r²SCAN gives SrMg5Cu2 in #71 a volume of 22.6 Å³/atom.